Computed values

Within PET-OMat-S (machine-learned potential), Nb2V3Fe (space group P63/mmc) is found to have a volume of 15 Å3/atom.

LuScTaNbO8 (space group P2) was studied in SevenNet-0 (machine-learned potential), where its volume equals 12 Å3/atom.

Within SCAN, InGa3As2P2 (space group Pmm2) is found to have a volume of 23 Å3/atom.

Within r2SCAN, Rb4IrO4 (space group I4/m) (remark: not the ground state) is found to have a volume of 21 Å3/atom.

Mg2CdHgSe4 (space group P3m1) was studied in r2SCAN, where its volume equals 28 Å3/atom.

Within r2SCAN, CaMg5Ag2 (space group Immm) is found to have a volume of 23 Å3/atom.

Within SevenNet-0 (machine-learned potential), Pd6AlSn2 (space group P-62m) (remark: doubtful: it relaxed to a cell whose proportions differ from the given one's by over 8%) is found to have a volume of 16 Å3/atom.

Within PET-MAD-S 1.6 (machine-learned potential), BaPt4Al4 (space group I4/m) is found to have a volume of 20 Å3/atom.

Within r2SCAN, Ga2Al3As3Sb2 (space group Imm2) is found to have a volume of 25 Å3/atom.

Zr4O4Te3S (space group I4mm) was studied in rev-vdW-DF2, where its volume equals 19 Å3/atom.

W2Te5Se (space group P1) was studied in r2SCAN+rVV10, where its volume equals 25 Å3/atom.

Within r2SCAN+rVV10, SiSe (space group C2/m) is found to have a volume of 26 Å3/atom.